First-principles data

RhAl (CsCl prototype), Σ3 (111)[1-10] symmetric tilt grain boundary, Mo on Rh site (one solute per 0.61 nm² of boundary area) was studied in PBEsol (remark: not checked against measurements; the fracture surfaces are metastable), where its Rice-Wang change in the work of separation per solute atom (negative if embrittling) (solute at its most stable site on either fracture surface) equals 0.93 eV. Within DD-RSH-CAM, the point defect Na_Zr in ordered Hf0.5Zr0.5O2 [P-1, #2] (alloy with ordered site occupancies) is found to have a distance from the Na atom to its nearest neighbour, O (charge +1) of 2.05 Å, a displacement of the Na atom from the lattice site (charge +1) of 0.67 Å, a distance from the Na atom to its nearest neighbour, O (charge 0) of 2.15 Å, a displacement of the Na atom from the lattice site (charge 0) of 0.29 Å, a distance from the Na atom to its nearest neighbour, O (charge -1) of 2.19 Å and a displacement of the Na atom from the lattice site (charge -1) of 0.22 Å. A surface Al atom (bonded to 5 O; 0.7 Å below the adsorbate-free surface's top heavy atom) beside reacted SiH2 (split into Si (on O) and 2 × H (on Al)) on bare, unpassivated (0001) surface of the α polymorph of Al2O3 (at a coverage of 0.73/nm²) was studied in r²SCAN+rVV10 (remark: other products may be lower), where its shortest bond length Al-O equals 1.71 Å and its longest bond length Al-O equals 2.13 Å. The reaction Si-CH3 + H2S → Si-SH + CH4 of one molecule with one Si-CH3 bond in low-k organosilicate glass (SiCOH) with a 2:3 CH3:Si ratio (Si27C18O45H54 supercell) (representative scissile bond of 1.83 Å, attacked Si center bearing 3 O and 1 C, departing C bearing 3 H and 1 Si, angled 109°, 110° and 113° from that bond) was studied in rev-vdW-DF2 on r²SCAN+rVV10 geometries (remark: not checked against measurements; the glass is a bond-switching model), where its energy of the molecule beside the bond before it reacts (relative to the free gas and the empty glass) equals -0.35 eV.